Calculated properties

r2SCAN run on Rh (fcc) sigma-3 (112)[1-10] symmetric tilt grain boundary containing Al, solute coverage of one atom per 0.71 nm² (remark: this method missed its lab check) finished: E_seg at the most favorable segregation site, relative to a substitutional site in bulk Rh (negative if bound) = -0.09 eV